Simulation summary

Hf<sub>3</sub>ZrSe<sub>8</sub> in P-42m
functional: DFT (PBEsol)
conduction-band effective mass: 0.31 m_0

Hf<sub>2</sub>ZrS<sub>6</sub> in C2/m, (001)-plane biaxial strain: -0.5%
functional: PBE+D3(BJ)
remark: doubtful
conduction-band effective mass: 0.55 m_0

Ag<sub>6</sub>SiWO<sub>8</sub> in R3
functional: DFT (PBE)
conduction-band effective mass: 0.54 m_0

TiSi<sub>7</sub>C<sub>8</sub> in P3m1
functional: GFN1-xTB (tight binding)
conduction-band effective mass: 1.70 m_0